{"formula": "A15 V3Sn", "sg": "Pm-3n", "case": "-1.5% uniaxial strain along [110], other dimensions held", "xc": "r2SCAN", "DOS near E_F (about ±0.2 eV) [states/eV per atom]": 1.395, "energy difference ΔE with respect to the unstrained lattice [meV/atom]": 2.580, "stress along the uniaxial loading direction (positive for tension) [GPa]": -3.434}
{"formula": "L21-AlNi₂Ti", "xc": "WC", "DOS near E_F (about ±0.2 eV) [states/eV per atom]": 0.858, "average v_F [10⁵ m/s]": 2.905}
{"formula": "ordered NbS₀.₅Se₁.₅", "sg": "#156", "xc": "HSE06+D3(BJ)", "DOS near E_F (about ±0.2 eV) [states/eV per atom]": 0.704}
{"formula": "BaCdIn₃", "sg": "#107", "xc": "r²SCAN+rVV10", "DOS near E_F (about ±0.2 eV) [states/eV per atom]": 0.340}
{"formula": "AuTa", "sg": "#63", "case": "on the lattice of TaPt", "xc": "PBEsol", "DOS near E_F (about ±0.2 eV) [states/eV per atom]": 0.849, "average v_F [10⁵ m/s]": 3.802}
{"formula": "SrMg2Si2", "sg": "I4/mmm", "case": "on the lattice of BaMg2Si2", "xc": "WC", "DOS near E_F (about ±0.2 eV) [states/eV per atom]": 0.276}
{"formula": "GaZnZr₂", "sg": "#123", "case": "on the lattice of Zr2ZnAl", "xc": "PBEsol", "DOS near E_F (about ±0.2 eV) [states/eV per atom]": 0.751, "average v_F [10⁵ m/s]": 3.500, "ħω_p (directional average) [eV]": 4.492, "ω_p (basal plane) [eV]": 5.062, "intraband plasma frequency ω_p (E ∥ c) [eV]": 3.047, "orientation-averaged ρλ product [10⁻¹⁶ Ω m²]": 11.20}
{"formula": "YRhCuZn", "sg": "F-43m", "case": "on the lattice of YRhPdZn", "xc": "PBEsol+SOC", "DOS near E_F (about ±0.2 eV) [states/eV per atom]": 0.576, "average v_F [10⁵ m/s]": 5.559}
{"formula": "CaZnCuGe2", "sg": "I-4m2", "xc": "PBEsol", "DOS near E_F (about ±0.2 eV) [states/eV per atom]": 0.195, "VRH shear modulus G [GPa]": 46.26, "E_Hill [GPa]": 116.0, "elastic tensor component C11 [GPa]": 151.7, "elastic tensor component C12 [GPa]": 29.51, "elastic tensor component C13 [GPa]": 46.48}
{"formula": "CGaTa₂", "sg": "#160", "xc": "PBEsol", "DOS near E_F (about ±0.2 eV) [states/eV per atom]": 0.344, "average v_F [10⁵ m/s]": 5.521, "VRH shear modulus G [GPa]": 128.5, "E_Hill [GPa]": 320.9, "elastic tensor component C11 [GPa]": 376.0, "elastic tensor component C12 [GPa]": 114.6}
{"formula": "Ta₃TiW₄", "sg": "#123", "xc": "HSE06", "DOS near E_F (about ±0.2 eV) [states/eV per atom]": 0.850, "VRH shear modulus G [GPa]": 54.05, "E_Hill [GPa]": 151.1, "elastic tensor component C11 [GPa]": 333.2, "elastic tensor component C12 [GPa]": 200.6, "elastic tensor component C13 [GPa]": 207.0}
{"formula": "ZrTaTi2Si4", "sg": "Pm", "xc": "HSE06", "DOS near E_F (about ±0.2 eV) [states/eV per atom]": 0.388}
{"formula": "LaGa2AlSb4", "sg": "C2/m", "case": "on the lattice of InGa2AlSb4", "xc": "LDA", "DOS near E_F (about ±0.2 eV) [states/eV per atom]": 0.495}
{"formula": "ordered Sn₁.₅Ge₁.₅Pb", "sg": "#160", "xc": "SOGGA11", "DOS near E_F (about ±0.2 eV) [states/eV per atom]": 0.141}
{"formula": "Cu₃Ir₂Pt", "sg": "#187", "xc": "PBEsol+SOC", "DOS near E_F (about ±0.2 eV) [states/eV per atom]": 1.005}
{"formula": "MoCu4Al3", "sg": "P4/mmm", "xc": "LDA", "DOS near E_F (about ±0.2 eV) [states/eV per atom]": 0.534}
{"formula": "B₄MoNbTi₂", "sg": "#38", "case": "on the lattice of NbW2MoB4", "xc": "HSE06", "DOS near E_F (about ±0.2 eV) [states/eV per atom]": 0.239}
{"formula": "AlCTi₂", "sg": "#166", "xc": "HISS", "DOS near E_F (about ±0.2 eV) [states/eV per atom]": 0.226, "average v_F [10⁵ m/s]": 6.127}
{"formula": "B2 PdAl", "sg": "Pm-3m", "case": "+1.12% shear strain between [110] and [001]", "xc": "PBEsol", "DOS near E_F (about ±0.2 eV) [states/eV per atom]": 0.315, "average v_F [10⁵ m/s]": 10.44, "energy difference ΔE with respect to the unstrained lattice [meV/atom]": 0.488, "tangential stress [GPa]": 1.036}
{"formula": "BaMnO₂", "sg": "#63", "case": "on the lattice of BaCuO2", "xc": "r2SCAN", "DOS near E_F (about ±0.2 eV) [states/eV per atom]": 0.169, "near-E_F spin polarization [%]": -8.45, "maximum local spin moment [μB]": 3.259}
{"formula": "Cu₂RuW", "sg": "#38", "xc": "rev-vdW-DF2", "DOS near E_F (about ±0.2 eV) [states/eV per atom]": 0.674}
{"formula": "N₂VZn", "sg": "#166", "xc": "r²SCAN+D3(BJ)-ATM", "DOS near E_F (about ±0.2 eV) [states/eV per atom]": 0.626, "average v_F [10⁵ m/s]": 2.783}
{"formula": "PtS₆SnTa", "sg": "#8", "xc": "HSE06", "DOS near E_F (about ±0.2 eV) [states/eV per atom]": 0.304}
{"formula": "InSn₂Ti₆", "sg": "#189", "xc": "r²SCAN+SOC", "DOS near E_F (about ±0.2 eV) [states/eV per atom]": 0.757}